Relaxed structures from a DFT study of these cases:
- a regular As-As bond with added H and F near the interface of Al2O3 on As-terminated In0.5Ga0.5As(001)
- a regular As-As bond near the interface of Al2O3 on As-terminated In0.5Ga0.5As(001)

They can include metastable forms and reference structures, such as a clean host or a free molecule. Learned potentials proposed many of the starting structures, and made any amorphous part.

A periodic cell (Al58As56Ga24H4In24O81), relaxed in r2SCAN:
247
Lattice="11.849 0 0 0 11.7451 0 -0.5169 -0.4714 31.2563" pbc="T T T"
As 0.935 0.757 0.226
As 7.933 2.073 0.214
As 4.146 4.729 0.207
As 8.124 7.756 0.254
As 10.686 4.895 0.404
H 5.254 5.76 0.36
As 0.71 6.557 0.487
As 3.485 9.39 0.642
As 9.61 9.721 0.626
In -0.022 2.797 1.55
In 5.812 8.748 1.55
Ga 2.67 11.51 1.6
Ga 8.534 0.034 1.733
In 5.74 2.981 1.679
Ga 2.647 5.757 1.902
Ga 9.028 5.983 1.863
In 11.713 8.66 1.878
As 4.126 1.348 3.013
As 10.098 1.429 3.092
As 7.411 4.456 3.107
As 4.207 7.232 3.184
As 7.269 10.212 3.204
As 1.436 4.158 3.292
As 1.416 10.181 3.305
As 10.161 7.334 3.513
In 5.681 -0.034 4.637
Ga 8.715 2.875 4.571
In 11.607 -0.067 4.66
Ga 2.871 2.776 4.672
In 5.743 5.764 4.69
Ga 2.832 8.688 4.674
In 11.746 5.691 4.774
Ga 8.676 8.805 4.762
As 1.437 1.358 6.123
As 7.345 1.414 6.077
As 4.15 10.205 6.144
As 4.19 4.257 6.163
As 10.045 4.28 6.156
As 1.478 7.236 6.167
As 7.309 7.284 6.158
As 10.059 10.24 6.198
Ga 2.78 -0.093 7.61
Ga 8.694 -0.027 7.602
In 5.79 2.829 7.642
In 11.702 2.844 7.606
Ga 2.821 5.759 7.603
Ga 8.699 5.812 7.592
In 11.691 8.719 7.606
In 5.746 8.76 7.648
As 4.156 1.37 9.089
As 10.085 1.394 9.071
As 1.428 4.343 9.082
As 7.353 4.357 9.086
As 4.155 7.237 9.072
As 10.064 7.27 9.075
As 1.428 10.199 9.085
As 7.358 10.246 9.092
Ga 2.803 2.873 10.529
Ga 8.747 2.894 10.509
Ga 2.789 8.701 10.52
In -0.171 -0.072 10.55
In 5.76 -0.066 10.591
In 5.733 5.795 10.575
In 11.648 5.796 10.554
Ga 8.726 8.774 10.555
As 1.41 1.448 11.99
As 7.369 1.484 11.988
As 10.094 4.289 12.039
As 1.368 7.306 12.002
As 7.334 7.295 12.002
As 4.193 10.116 11.988
As 4.143 4.315 12.058
As 10.107 10.228 12.056
Ga 2.814 -0.088 13.3
Ga 8.76 0.062 13.437
Ga 2.688 5.8 13.429
Ga 8.687 5.792 13.408
In -0.142 2.873 13.585
In 5.821 2.912 13.555
In 5.781 8.713 13.583
In -0.151 8.771 13.583
As 4.195 1.269 14.785
As 4.035 7.202 14.919
As 10.012 7.198 14.902
As 7.453 10.33 14.871
As 1.494 10.38 14.914
As 1.431 4.388 15.049
As 7.337 4.497 15.045
As 10.099 1.422 15.073
Ga 2.897 2.724 16.244
Ga 2.884 8.89 16.312
Ga 8.834 8.864 16.317
In 5.699 -0.158 16.376
Ga 8.723 3.011 16.456
In 11.552 5.802 16.518
In -0.146 -0.094 16.591
In 5.533 5.791 16.563
As 0.784 8.021 17.511
As 6.636 8.019 17.516
H 8.472 0.393 17.719
As 7.354 1.421 17.743
As 4.6 3.595 17.731
As 1.353 1.728 17.802
As 4.745 9.636 17.89
As 10.703 9.556 17.942
As 10 4.472 18.234
H 1.115 7.77 18.968
Al 2.943 3.892 19.389
Al -0.115 3.593 19.777
O 1.385 4.653 19.761
O 6.852 5.871 19.801
O 9.522 11.427 19.769
Al 8.614 5.678 19.946
Al 6.894 7.8 19.922
Al 1.583 1.026 20.143
Al 7.426 1.708 20.178
O -0.041 1.837 20.247
O 6.887 9.556 20.232
O 4.408 0.325 20.27
O 8.761 7.45 20.385
O 9.102 2.26 20.522
O 3.796 5.096 20.548
Al 5.524 10.767 20.544
Al 10.329 0.947 20.562
Al 8.249 10.617 20.573
O 2.734 2.472 20.702
O 6.058 2.756 20.7
Al 4.475 1.917 20.803
O 7.024 0.132 20.903
Al 5.442 5.694 20.855
Al 2.112 5.796 21.033
O 5.42 7.463 21.077
O 1.236 -0.253 21.252
O 2.616 7.475 21.401
O 11.097 3.878 21.505
O 8.695 4.923 21.571
O 0.363 6.374 21.586
Al 9.831 8.2 21.656
O -0.327 8.86 21.852
O 9.087 9.81 21.906
Al 9.332 3.306 21.969
Al 4.116 8.274 22.008
O 4.684 10.001 21.988
O 10.479 0.604 22.32
O 6.216 5.09 22.39
Al 1.064 7.805 22.396
Al 0.654 10.348 22.379
O 4.406 2.607 22.52
Al 6.169 3.293 22.459
O 1.945 4.72 22.493
O 7.783 2.511 22.628
Al 0.139 4.954 22.574
Al 2.687 3.158 22.711
Al 7.902 5.856 22.902
O 9.269 7.113 22.979
O 1.924 9.336 23.045
Al 11.401 1.771 23.314
O 1.23 2.345 23.281
Al 9.735 10.768 23.25
O 10.103 2.948 23.617
Al 4.776 10.926 23.561
O 5.879 0.696 23.737
O 4.091 7.67 23.713
O 11.42 10.651 23.848
O 8.452 -0.041 24.004
Al 7.465 1.427 23.994
O 3.521 0.466 24.102
O 1.225 7.235 24.093
O 7.078 7.003 24.224
O 6.109 3.109 24.308
O 11.422 5.119 24.279
O 6.114 9.945 24.35
Al 4.619 1.898 24.415
O 8.306 4.801 24.355
O 9.044 9.381 24.544
O 3.198 3.259 24.598
Al 8.798 7.657 24.621
Al 2.568 8.505 24.566
Al 5.382 7.137 24.778
O 3.751 9.92 24.844
Al 9.951 4.232 24.858
Al 7.691 10.39 24.95
O -0.056 1.359 25.008
Al 6.677 4.587 25.094
Al 1.51 2.355 25.184
O 5.11 5.431 25.258
Al 0.816 5.987 25.304
Al -0.132 -0.331 25.407
Al 3.009 -0.339 25.661
O 7.89 1.618 25.787
Al 3.597 4.566 25.791
O 2.483 5.858 25.93
O 9.552 6.906 25.96
Al 5.297 9.801 25.977
O 1.352 10.704 25.957
O 4.923 1.934 26.244
O 0.963 3.669 26.203
O 2.441 1.268 26.26
O 5.317 8.042 26.309
O 2.226 8.393 26.325
O 9.854 3.401 26.411
O 10.304 -0.02 26.474
Al 9.519 1.61 26.579
O 7.082 10.215 26.586
Al 6.544 2.287 26.735
O 6.821 4.05 26.741
O 0.295 6.639 26.883
O 4.404 11.075 26.864
Al 10.597 7.483 27.221
O 11.139 9.188 27.255
Al 1.131 9.506 27.347
O 3.493 3.81 27.438
Al 3.483 1.992 27.518
Al 2.134 6.93 27.464
Al 1.088 3.622 27.95
Al 5.197 7.573 28.043
Al 10.601 10.757 27.98
O 3.824 6.481 28.243
O 9.364 1.892 28.347
Al 9.679 3.667 28.258
Al 6.749 4.8 28.338
Al 7.662 9.979 28.251
O 6.88 1.97 28.4
O 6.58 6.534 28.426
O 8.377 8.429 28.37
O 0.433 11.074 28.386
O 1.826 2.089 28.587
Al 4.731 11.177 28.631
O 11.335 4.06 28.659
O 1.669 5.241 28.695
O 1.759 8.391 28.665
O 9.026 11.074 28.705
O 8.458 4.865 28.751
O 10.332 6.715 28.822
O 4.688 9.114 28.771
O 4.43 1.296 28.889
Al 3.603 4.846 28.963
O 6.523 11.134 29.009
Al 8.433 6.822 29.083
Al 7.987 0.77 29.187
O 5.41 4.048 29.197
O 2.948 10.994 29.152
Al 1.529 0.421 29.329
Al -0.108 5.68 29.356
Al 3.044 9.235 29.575
Al 5.658 2.307 29.676
H 9.519 9.441 30.453
